amorphous HfO2 with 6.7 OH per nm², reaction Si3H8 → SiH2(SiH3)* + SiH3*, 1.19 nm² cell, gas at 10 Pa
functional: transition-state theory on HSE06-D3(BJ)//r2SCAN+rVV10
remark: r2SCAN+rVV10 missed its lab check on sticking probabilities; a higher saddle may lie on the way; a lower path may exist; one patch of a glass that a learned potential made; other bonds change too; the product can fall back, so it assumes a further step that takes 1 s; with estimated vibrations
log10 of the net rate per site in s⁻¹, ignoring competing reactions (150 °C): -5.5
log10 of the net rate per site in s⁻¹, ignoring competing reactions (250 °C): -7.3
log10 of the net rate per site in s⁻¹, ignoring competing reactions (350 °C): -8.6
log10 of the net rate per site in s⁻¹, ignoring competing reactions (450 °C): -9.4

bare W(110), reaction Hf(NMe2)4 → Hf(NMe2)3* + NMe2* (Hf(NMe2)4 = tetrakis(dimethylamido)hafnium) at a full inhibitor layer of CF3C2H4SH (bound by CF3C2H4SH → C3H4SF3* + ½ H2; 6.1 per nm²), 1.48 nm² cell, gas at 10 Pa
functional: transition-state theory on r2SCAN+rVV10
remark: not checked against measurements; a surface atom is drawn up, over an unknown barrier; from a constrained structure, not a true saddle; the final products' energy is unknown; with estimated vibrations
log10 of the net rate per site in s⁻¹, ignoring competing reactions (150 °C): -110.4
log10 of the net rate per site in s⁻¹, ignoring competing reactions (250 °C): -90.6
log10 of the net rate per site in s⁻¹, ignoring competing reactions (350 °C): -77.2

clean TiN (100) facet, reaction [C5H9O2]* + Mo(CO)6 → [C5H9O2]Mo(CO)5* + CO at a full inhibitor layer of pivalic acid (bound by tBuCOOH → C5H9O2* + ½ H2; 3.9 per nm²), less one molecule per cell,, lateral cell area 1.78 nm², under 10 Pa of gas
functional: transition-state theory on rev-vdW-DF2//r2SCAN+rVV10
remark: not checked against measurements; from a constrained structure, not a true saddle; its electronic state is in doubt; the final products' energy is unknown; with estimated vibrations
log10 of the net rate per site in s⁻¹, ignoring competing reactions (150 °C): -56.8
log10 of the net rate per site in s⁻¹, ignoring competing reactions (250 °C): -46.3
log10 of the net rate per site in s⁻¹, ignoring competing reactions (350 °C): -39.1

pristine Cu(111), reaction [C4H3S]* + HfCp(NMe2)3 → NMe2* + [C4H3S]Hf(C5H5)(NMe2)2* (HfCp(NMe2)3 = (cyclopentadienyl)tris(dimethylamido)hafnium) at a full inhibitor layer of thiophene (bound by thiophene → C4H3S* + ½ H2; 4.7 per nm²), lateral cell area 1.48 nm², under 10 Pa of gas
functional: transition-state theory on r2SCAN+rVV10
remark: not checked against measurements; a structure isn't fully relaxed; from a constrained structure, not a true saddle; the final products' energy is unknown; with estimated vibrations
log10 of the net rate per site in s⁻¹, ignoring competing reactions (150 °C): -42.5
log10 of the net rate per site in s⁻¹, ignoring competing reactions (250 °C): -34.9
log10 of the net rate per site in s⁻¹, ignoring competing reactions (350 °C): -29.7

amorphous Al₂O₃ with 7.2 OH/nm², reaction [C8H18O3P]H* + MoCl5 → [C8H18O3P]MoCl4* + HCl at a full inhibitor layer of octylphosphonic acid (bound by OctPO3H2 → OctPO3H2*; 4.5 per nm²), lateral cell area 1.11 nm², under 10 Pa of gas
functional: transition-state theory on optB88-vdW//r2SCAN+rVV10
remark: not checked against measurements; a chelated product may be lower; from a constrained structure, not a true saddle; one patch of a glass that a learned potential made; the reference layer relaxed to a lower form; the slab has a lower form; with estimated vibrations
log10 of the net rate per site in s⁻¹, ignoring competing reactions (250 °C): -22.9
log10 of the net rate per site in s⁻¹, ignoring competing reactions (400 °C): -18.4
log10 of the net rate per site in s⁻¹, ignoring competing reactions (550 °C): -15.4

hydroxylated rutile SnO2(110), with 4.7 terminal OH and 4.7 bridging OH per nm², reaction O-H* + MoO2Cl2 → O-MoOCl2(OH)*, 1.29 nm² cell, gas at 10 Pa
functional: transition-state theory on HSE06-D3(BJ)//r2SCAN+rVV10
remark: r2SCAN+rVV10 missed its lab check on sticking probabilities; a lower path may exist; other bonds change too; sensitive to the slab's thickness; the product can fall back, so it assumes a further step that takes 1 s; the product is barely a minimum; with estimated vibrations
log10 of the net rate per site in s⁻¹, ignoring competing reactions (150 °C): -1.2
log10 of the net rate per site in s⁻¹, ignoring competing reactions (250 °C): -3.5
log10 of the net rate per site in s⁻¹, ignoring competing reactions (350 °C): -5.1
log10 of the net rate per site in s⁻¹, ignoring competing reactions (450 °C): -6.2

OH-terminated a-WO₃ (4.1 OH/nm²) as a model for tungsten native oxide, reaction O-[C6H11]* + MoO2Cl2 → O-MoOCl2(O[C6H11])* at a full inhibitor layer of 3-hexyne (bound by hexyne + H* → C6H11*; 2.7 per nm²), lateral cell area 1.46 nm², under 10 Pa of gas
functional: transition-state theory on optB88-vdW//r2SCAN+rVV10
remark: not checked against measurements; a surface atom is drawn up, over an unknown barrier; from a constrained structure, not a true saddle; its electronic state is in doubt; one patch of a glass that a learned potential made; the product can fall back, so it assumes a further step that takes 1 s; with estimated vibrations
log10 of the net rate per site in s⁻¹, ignoring competing reactions (250 °C): -21.7
log10 of the net rate per site in s⁻¹, ignoring competing reactions (400 °C): -18.4
log10 of the net rate per site in s⁻¹, ignoring competing reactions (550 °C): -17.5

Si(110) at 1 ML H coverage (one H on every top-layer Si), reaction MoOCl4 → MoOCl3* + Cl* (opening one of the surface's Si-Si bonds), lateral cell area 1.25 nm², under 10 Pa of gas
functional: transition-state theory on rev-vdW-DF2//r2SCAN+rVV10
remark: this method missed its lab check on sticking probabilities; a higher saddle may lie on the way; a spin crossing wasn't calculated; a structure isn't fully relaxed; an approximate top, which may be no true saddle; an electron probably moves on adsorption; its electronic state is in doubt; the path runs on past a lower product; the product can fall back, so it assumes a further step that takes 1 s
log10 of the net rate per site in s⁻¹, ignoring competing reactions (150 °C): -18.6
log10 of the net rate per site in s⁻¹, ignoring competing reactions (250 °C): -17.5
log10 of the net rate per site in s⁻¹, ignoring competing reactions (350 °C): -16.7
log10 of the net rate per site in s⁻¹, ignoring competing reactions (450 °C): -16.1

amorphous SiO₂ with 4.1 OH/nm², reaction O-[C3H9Si]* + LaCp3 → O-La(C5H5)2* + [C3H9Si]C5H5 (LaCp3 = tris(cyclopentadienyl)lanthanum) at a full inhibitor layer of (dimethylamino)trimethylsilane (bound by SiMe3(NMe2) + H* → SiC3H9* + C2H7N; 2.8 per nm²), less one molecule per cell,, lateral cell area 1.45 nm², under 10 Pa of gas
functional: transition-state theory on ωB97M-V//r2SCAN+rVV10
remark: not checked against measurements; one patch of a glass that a learned potential made; the slab has a lower form; with estimated vibrations
log10 of the net rate per site in s⁻¹, ignoring competing reactions (150 °C): -26.0
log10 of the net rate per site in s⁻¹, ignoring competing reactions (250 °C): -21.3
log10 of the net rate per site in s⁻¹, ignoring competing reactions (350 °C): -18.2

NiSi(010) without adsorbates, in the Pnma convention that takes b as the shortest axis, reaction Ru(dmbd)(CO)3 → Ru(dmbd)(CO)2* + CO* (Ru(dmbd)(CO)3 = tricarbonyl(2,3-dimethylbutadiene)ruthenium), lateral cell area 1.13 nm², under 10 Pa of gas
functional: transition-state theory on optB88-vdW//r2SCAN+rVV10
remark: r2SCAN+rVV10 missed its lab check on sticking probabilities; a lower, reacted state exists; includes a rearrangement of the surface; the product can fall back, so it assumes a further step that takes 1 s; the slab has a lower form
log10 of the net rate per site in s⁻¹, ignoring competing reactions (150 °C): 4.1
log10 of the net rate per site in s⁻¹, ignoring competing reactions (250 °C): 3.7
log10 of the net rate per site in s⁻¹, ignoring competing reactions (350 °C): 1.1
log10 of the net rate per site in s⁻¹, ignoring competing reactions (450 °C): -1.1

pristine Ru(0001), reaction Ru(tmm)(CO)3 → Ru(tmm)(CO)2* + CO* (Ru(tmm)(CO)3 = tricarbonyl(trimethylenemethane)ruthenium) at a full inhibitor layer of diethyl sulfide (bound by Et2S → C2H5S* + C2H5*; 2.5 per nm²), lateral cell area 1.57 nm², under 10 Pa of gas
functional: transition-state theory on r2SCAN+rVV10
remark: not checked against measurements; from a constrained structure, not a true saddle; the inhibitors move aside, over an unknown barrier; the top may be a constrained point on the way into the layer; with estimated vibrations
log10 of the net rate per site in s⁻¹, ignoring competing reactions (150 °C): -5.4
log10 of the net rate per site in s⁻¹, ignoring competing reactions (250 °C): -4.5
log10 of the net rate per site in s⁻¹, ignoring competing reactions (350 °C): -3.9

disordered RuO₂ layer on Ru(0001), with 3.8 OH per nm² (a model of ruthenium's native oxide), reaction O-H* + HfCp(OMe)3 → O-Hf(C5H5)(OMe)2* + MeOH (HfCp(OMe)3 = (cyclopentadienyl)trimethoxohafnium), lateral cell area 1.57 nm², under 10 Pa of gas
functional: transition-state theory on optB88-vdW//r2SCAN+rVV10
remark: r2SCAN+rVV10 missed its lab check on sticking probabilities; a by-product's leaving isn't counted; a structure isn't fully relaxed; assumes that the by-product leaves before the product settles; includes a change of the surface's moments; includes a rearrangement of the surface; its electronic state is in doubt; no saddle was found; one patch of a glass that a learned potential made; the path is probably at a poor site; with estimated vibrations
log10 of the net rate per site in s⁻¹, ignoring competing reactions (150 °C): -1.2
log10 of the net rate per site in s⁻¹, ignoring competing reactions (250 °C): 2.3
log10 of the net rate per site in s⁻¹, ignoring competing reactions (350 °C): 3.5
log10 of the net rate per site in s⁻¹, ignoring competing reactions (450 °C): 2.8

β-Si₃N₄(0001) with Si-H and NH surface densities of 6.0 and 6.0 nm⁻², reaction Si-H* + RuCp2 → Si-Ru(C5H5)* + CpH (RuCp2 = bis(cyclopentadienyl)ruthenium), lateral cell area 1.50 nm², under 10 Pa of gas
functional: transition-state theory on ωB97M-V//r2SCAN+rVV10
remark: r2SCAN+rVV10 missed its lab check on sticking probabilities; a lower path may exist
log10 of the net rate per site in s⁻¹, ignoring competing reactions (150 °C): -28.5
log10 of the net rate per site in s⁻¹, ignoring competing reactions (250 °C): -23.1
log10 of the net rate per site in s⁻¹, ignoring competing reactions (350 °C): -19.4
log10 of the net rate per site in s⁻¹, ignoring competing reactions (450 °C): -16.7

Cu2O(100) with 5.6 bridging OH per nm² (a model of copper's native oxide), carrying the product of O-H* + Ru(EtCp)(NC4H4) → O-Ru(EtCp)* + pyrrole, reaction Ru(EtCp)* + H2 → RuH* + EtCpH, lateral cell area 1.43 nm², under 10 Pa of gas
functional: transition-state theory on r2SCAN+rVV10
remark: not checked against measurements; a spin crossing wasn't calculated; the precursor's own reaction is doubtful; the product can fall back, so it assumes a further step that takes 1 s; with estimated vibrations
log10 of the net rate per site in s⁻¹, ignoring competing reactions (150 °C): -14.8
log10 of the net rate per site in s⁻¹, ignoring competing reactions (250 °C): -14.1
log10 of the net rate per site in s⁻¹, ignoring competing reactions (350 °C): -12.9
log10 of the net rate per site in s⁻¹, ignoring competing reactions (450 °C): -10.1

pristine Mo(110), reaction [C6H6N]* + Si(OH)(OtBu)3 → OH* + [C6H6N]Si(OtBu)3* (Si(OH)(OtBu)3 = tris(tert-butoxy)(hydroxy)silane) at a full inhibitor layer of aniline (bound by aniline → C6H6N* + ½ H2; 2.6 per nm²), less one molecule per cell,, lateral cell area 1.54 nm², under 10 Pa of gas
functional: transition-state theory on r2SCAN+rVV10
remark: not checked against measurements; the product can fall back, so it assumes a further step that takes 1 s; with estimated vibrations
log10 of the net rate per site in s⁻¹, ignoring competing reactions (150 °C): -3.7
log10 of the net rate per site in s⁻¹, ignoring competing reactions (250 °C): -4.4
log10 of the net rate per site in s⁻¹, ignoring competing reactions (350 °C): -6.3

OH-terminated a-MoO₃ (4.1 OH/nm²) as a model for molybdenum native oxide, reaction O-H* + MoO2Cl2 → O-MoO2Cl* + HCl at a full inhibitor layer of bis(dimethylamino)dimethylsilane (bound by SiMe2(NMe2)2 + H* → SiC4H12N* + C2H7N; 2.0 per nm²), less one molecule per cell,, lateral cell area 1.46 nm², under 10 Pa of gas
functional: transition-state theory on HSE06-D3(BJ)//r2SCAN+rVV10
remark: not checked against measurements; one patch of a glass that a learned potential made; with estimated vibrations
log10 of the net rate per site in s⁻¹, ignoring competing reactions (250 °C): 1.8
log10 of the net rate per site in s⁻¹, ignoring competing reactions (400 °C): 1.3
log10 of the net rate per site in s⁻¹, ignoring competing reactions (550 °C): 1.0